First-principles data

r2SCAN gives Pb2InGeS5 (Cmc2_1, no. 36) a plasma frequency of 2.04 eV, a rms Fermi velocity of 5.47 ×10⁵ m/s, a resistivity times mean free path of 81.6 ×10⁻¹⁶ Ω m², a lowest plasma frequency of 0.69 eV, a highest plasma frequency of 3.36 eV and a resistivity times mean free path along best axis of 34.9 ×10⁻¹⁶ Ω m².
r2SCAN predicts that Sn2P (Cmcm, no. 63) has a states at the Fermi level per eV per atom of its element (Sn 5s) of 0.074, a states at the Fermi level per eV per atom of its element (Sn 5p) of 0.27 and a states at the Fermi level per eV per atom of its element (P 3p) of 0.15.
r2SCAN predicts that Ti2PdPt3 (Cmmm, no. 65) has a mean Bader charge (Ti) of 1.53 e, a mean Bader charge (Pd) of -0.30 e and a mean Bader charge (Pt) of -0.92 e.
r2SCAN gives the 119Sn Mössbauer spectrum of CaIrSn5 (P4/mmm) a mean isomer shift against CaSnO3 or SnO2 of 2.34 mm/s.
r²SCAN+rVV10 predicts that the 119Sn nuclear gamma resonance (NGR) spectrum of AuSnSb2 (Cmmm, no. 65) has an isomer shift against CaSnO3 or SnO2 (Sn) of 2.65 mm/s, a quadrupole splitting (Sn) of -0.24 mm/s, a field gradient Vzz (Sn) of 2.85 ×10²¹ V/m² and a field gradient's asymmetry (Sn) of 0.33.
r2SCAN gives ScTaNb2C4 (P2/m, no. 10) a resistivity times mean free path along worst axis of 13.4 ×10⁻¹⁶ Ω m².
r²SCAN+rVV10 shifted to the HSE06 gap predicts that C6H24N4O8 (P-1, no. 2) has a refractive index at 589 nm (at 30° from a) of 1.54, a refractive index at 589 nm (at 20° from c) of 1.56 and a refractive index at 589 nm (at 13° from b) of 1.58.
r2SCAN predicts that Al2CO (I-42d, no. 122) has a hole mass (in the ab plane) of 1.8 m_e and a hole mass (along c) of 1.1 m_e.
r2SCAN predicts that ScHfRh2 (P4/mmm, no. 123) has a mean Bader basin volume (Sc) of 10.1 Å³, a mean Bader basin volume (Hf) of 13.4 Å³ and a mean Bader basin volume (Rh) of 22.1 Å³.
r²SCAN+rVV10 gives PtC10N2H10Cl4 (C2/m) a quadrupole coupling size (Cl) of 37.0 MHz and a highest NQR line (Cl) of 18.5 MHz.
r²SCAN shifted to the HSE06 gap gives Rb2Al2Si3O10 (Fdd2, no. 43) an onset of direct absorption at 1 per μm of 7.35 eV, a calculated onset above band gap of 0.83 eV, an onset of direct absorption at 10 per μm of 8.31 eV, a direct absorption at 589 nm of 0.00 per μm and an efficiency of an ideal solar cell 0.5 μm thick by direct absorption of 0.0 %.
r2SCAN predicts that Ag2NbV2S6 (P-1, no. 2) has a field gradient Vzz (Ag) of 11.8 ×10²¹ V/m², a field gradient's asymmetry (Ag) of 0.99, a field gradient Vzz (Nb) of -4.23 ×10²¹ V/m², a field gradient's asymmetry (Nb) of 0.27, a quadrupole coupling size (Nb) of 32.7 MHz and a highest NQR line (Nb) of 5.42 MHz.
r2SCAN predicts that Mg2Pt3Ga2 (R-3m, no. 166) has an elastic constant (C11) of 242 GPa, an elastic constant (C12) of 122 GPa, an elastic constant (C13) of 78.3 GPa, an elastic constant (C33) of 185 GPa, an elastic constant (C44) of 65.3 GPa and an elastic constant (C14) of 10.2 GPa.
r2SCAN predicts that Ni2IrPt (R-3m) has a volume of 13 Å³/atom.
r2SCAN gives NbFeNi2 (I4/mmm, no. 139) an electrons per atom (filled shells, Nb 4d) of 4.5, a band centre from the Fermi level (filled shells, Nb 4d) of -3.18 eV, an electrons per atom (filled shells, Fe 3d) of 6.7, a band centre from the Fermi level (filled shells, Fe 3d) of -2.87 eV, an electrons per atom (filled shells, Ni 3d) of 8.8 and a band centre from the Fermi level (filled shells, Ni 3d) of -2.40 eV.
r²SCAN+U shifted to the HSE06 gap predicts that Cs2V4O9 (P42/m) has a refractive index at long wavelengths of 1.87, an electronic permittivity of 3.50, a refractive index at 589 nm of 1.91, a birefringence at long wavelengths of 0.139, a birefringence at 589 nm of 0.142 and a Abbe number of 29.
r2SCAN gives Ba2Zn3Ga5 (Ibam, no. 72) an interband ε2 (3 eV) of 16 and an interband ε2 (5 eV) of 5.5.
HSE06 predicts that K2UNp2S6 (C2/m, no. 12) has a calculated band gap of 2.0 eV.
r²SCAN+rVV10 gives K2TlSeS (P2_1/m, no. 11) a colour CIELAB (L*) of 49, a colour CIELAB (a*) of 19, a colour CIELAB (b*) of 4 and a colour CIELAB (C*) of 19.
r²SCAN+U+rVV10 gives Li2MnI5 (Cm) an electron density of states mass of 2.6 m_e, an effective density of conduction states at 300 K of 1.1e+20 per cm³, a distance to the next conduction band of its spin of 2.88 eV, a hole mass of 1.1 m_e, a hole density of states mass of 1.1 m_e and an effective density of valence states at 300 K of 3e+19 per cm³.
r²SCAN+rVV10 predicts that La6Al3Se14 (P3, no. 143) has a nearest neighbours (Al–Se) of 2.34 Å and a nearest neighbours (La–Se) of 2.99 Å.
r2SCAN predicts that ErIr2Si2 (I4/mmm, no. 139) has a reflectance (450 nm) of 45 %, a reflectance (550 nm) of 46 %, a reflectance (633 nm) of 52 % and a reflectance (650 nm) of 52 %.
r²SCAN+rVV10 gives YTe (P-6m2, no. 187) a nearest neighbours (Y–Te) of 3.11 Å.
r2SCAN gives Y5Pd2Sb (I4/mcm, no. 140) a permittivity at 633 nm (ε1) of -4.3 and a permittivity at 633 nm (ε2) of 13.
r²SCAN+rVV10 predicts that C19H15BBrNO2 (P-1, no. 2) has a hole mass (at 2° from [101]) of 6.6 m_e and a hole mass (at 23° from a) of 15 m_e.
r2SCAN predicts that BaNi2Ge (R-3m) has a field gradient Vzz (Ba) of -21.6 ×10²¹ V/m², a field gradient's asymmetry (Ba) of 0.00, a quadrupole coupling size (Ba) of 123 MHz, a highest NQR line (Ba) of 61.5 MHz, a field gradient Vzz (Ni) of 3.90 ×10²¹ V/m² and a field gradient's asymmetry (Ni) of 0.00.
r2SCAN gives AgMgF3 (R-3, no. 148) a field gradient Vzz (Ag) of -2.03 ×10²¹ V/m², a field gradient's asymmetry (Ag) of 0.00, a field gradient Vzz (Mg) of 0.24 ×10²¹ V/m², a field gradient's asymmetry (Mg) of 0.00, a quadrupole coupling size (Mg) of 1.14 MHz and a highest NQR line (Mg) of 0.341 MHz.
r2SCAN gives Ba4YPt3O12 (C2/m, no. 12) a states at the Fermi level per eV per atom of its element (Ba 5d) of 0.059, a states at the Fermi level per eV per atom of its element (Y 4d) of 0.022, a states at the Fermi level per eV per atom of its element (Pt 5d) of 1.02 and a states at the Fermi level per eV per atom of its element (O 2p) of 0.38.
r2SCAN predicts that Ta5Cr4Al (P4/mmm, no. 123) has a formation energy of 0.0 eV/atom.
r2SCAN predicts that Rb3Ag2CaF9 (P-3m1, no. 164) has a magnetic moment of 0.0 μB/atom.
r2SCAN gives RuAgZn2 (P4/mmm, no. 123) a states at the Fermi level of 0.35 per eV per atom.
HSE06 predicts that Sc3Te2Se (C2/m, no. 12) has a calculated band gap with spin-orbit coupling of 0.00 eV.